DFT results

[optB88-vdW//rev-vdW-DF2] the reaction RuCp2(g) + 15 H2(g) → Ru(s) + 10 CH4(g) (remark: this method missed its lab check, putting depositions too far uphill): electronic reaction energy = -11.98 eV, reaction free energy with each gas at 1 bar (200 °C) = -6.86 eV, reaction free energy with each gas at 1 bar (300 °C) = -6.27 eV, reaction free energy with each gas at 1 bar (400 °C) = -5.63 eV
[r²SCAN+rVV10//rev-vdW-DF2] reaction NbI₅(g) + 13/4 SiH₂Cl₂(g) → NbSi₂(s) + 5/4 SiI₄(g) + 13/2 HCl(g) (remark: this method missed its lab check, putting depositions too far uphill): electronic reaction energy = 3.44 eV, reaction free energy with each gas at 1 bar (200 °C) = 1.41 eV, reaction free energy with each gas at 1 bar (300 °C) = 1.01 eV, reaction free energy with each gas at 1 bar (400 °C) = 0.61 eV
[rev-vdW-DF2] reaction MoF5(g) + 5/2 H2(g) → Mo(s) + 5 HF(g) (remark: this method missed its lab check, putting depositions too far uphill): electronic reaction energy = 0.62 eV, reaction free energy with each gas at 1 bar (200 °C) = -0.01 eV, reaction free energy with each gas at 1 bar (300 °C) = -0.21 eV, reaction free energy with each gas at 1 bar (400 °C) = -0.41 eV
[optB88-vdW//rev-vdW-DF2] reaction 3 Ni2Si(s) + Si3H8(g) → 6 NiSi(s) + 4 H2(g) (remark: not checked against measurements): electronic reaction energy = -1.64 eV, reaction free energy with each gas at 1 bar (200 °C) = -3.01 eV, reaction free energy with each gas at 1 bar (300 °C) = -3.25 eV, reaction free energy with each gas at 1 bar (400 °C) = -3.51 eV
[rev-vdW-DF2] reaction Co(iPr-dad)2(g) + Al(C2H5)3(g) → CoAl(s) + 9 C2H4(g) + 4 HCN(g) + 7/2 H2(g), iPr-dad: 1,4-diisopropyl-1,4-diazabutadiene (remark: this method missed its lab check, putting depositions too far uphill): electronic reaction energy = 12.39 eV, reaction free energy with each gas at 1 bar (200 °C) = 0.30 eV, reaction free energy with each gas at 1 bar (300 °C) = -1.87 eV, reaction free energy with each gas at 1 bar (400 °C) = -4.03 eV
[rev-vdW-DF2] the reaction 2 Co(acac)2(g) + 1/2 Si2Cl6(g) + 31/2 H2(g) → Co2Si(s) + 10 C2H4(g) + 3 HCl(g) + 8 H2O(g), acac: acetylacetonate (remark: this method missed its lab check, putting depositions too far uphill): electronic reaction energy = 1.61 eV, reaction free energy with each gas at 1 bar (200 °C) = -0.90 eV, reaction free energy with each gas at 1 bar (300 °C) = -1.77 eV, reaction free energy with each gas at 1 bar (400 °C) = -2.57 eV
[r²SCAN+rVV10//rev-vdW-DF2] reaction 1/2 [ScCl3]2(g) + 3 [AlI3]2(g) + 6 H2(g) → Al3Sc(s) + 3 AlClI2(g) + 12 HI(g) (remark: this method missed its lab check, putting depositions too far uphill): electronic reaction energy = 15.29 eV, reaction free energy with each gas at 1 bar (200 °C) = 10.75 eV, reaction free energy with each gas at 1 bar (300 °C) = 9.92 eV, reaction free energy with each gas at 1 bar (400 °C) = 9.10 eV
[rev-vdW-DF2] reaction Ti(N(CH3)2)3Cp(g) + Al(C2H5)3(g) → TiAl(s) + 7 C2H4(g) + 3 HCN(g) + 7/2 H2(g) (remark: this method missed its lab check, putting depositions too far uphill): electronic reaction energy = 11.52 eV, reaction free energy with each gas at 1 bar (200 °C) = 2.23 eV, reaction free energy with each gas at 1 bar (300 °C) = 0.58 eV, reaction free energy with each gas at 1 bar (400 °C) = -1.07 eV
[RPBE//rev-vdW-DF2] the reaction 2 Ru(dmbd)(CO)3(g) + 9 SiH2Cl2(g) → Ru2Si3(s) + 6 SiHCl3(g) + 4 CH3CCH(g) + 6 CO(g) + 8 H2(g), dmbd: 2,3-dimethylbutadiene (remark: this method missed its lab check, putting depositions too far uphill): electronic reaction energy = 8.78 eV, reaction free energy with each gas at 1 bar (200 °C) = -0.76 eV, reaction free energy with each gas at 1 bar (300 °C) = -2.48 eV, reaction free energy with each gas at 1 bar (400 °C) = -4.20 eV
[RPBE//rev-vdW-DF2] reaction Rh(hfac)(CO)2(g) + 3 (CH3)2NNH2(g) → Rh(s) + 3 CH3NCH2(g) + 3 HCN(g) + 4 CO(g) + 1/2 H2(g) + 6 HF(g), hfac: hexafluoroacetylacetonate (remark: this method missed its lab check, putting depositions too far uphill): electronic reaction energy = 3.16 eV, reaction free energy with each gas at 1 bar (200 °C) = -7.27 eV, reaction free energy with each gas at 1 bar (300 °C) = -9.21 eV, reaction free energy with each gas at 1 bar (400 °C) = -11.14 eV
[rev-vdW-DF2] reaction 2 Al(CH3CH(CH2)CH3)3(g) + Cu(acac)2(g) → CuAl2(s) + 2 Hacac(g) + 6 CH3C(CH2)CH3(g) + 2 H2(g), Hacac: acetylacetone (enol), acac: acetylacetonate (remark: this method missed its lab check, putting depositions too far uphill): electronic reaction energy = 2.39 eV, reaction free energy with each gas at 1 bar (200 °C) = -3.42 eV, reaction free energy with each gas at 1 bar (300 °C) = -4.48 eV, reaction free energy with each gas at 1 bar (400 °C) = -5.53 eV
[r²SCAN+rVV10//rev-vdW-DF2] reaction 1/2 [IrCl3]2(g) + 3/4 Si2H6(g) → Ir(s) + 3/2 SiCl2(g) + 9/4 H2(g) (remark: this method missed its lab check, putting depositions too far uphill): electronic reaction energy = -1.98 eV, reaction free energy with each gas at 1 bar (200 °C) = -3.66 eV, reaction free energy with each gas at 1 bar (300 °C) = -3.97 eV, reaction free energy with each gas at 1 bar (400 °C) = -4.29 eV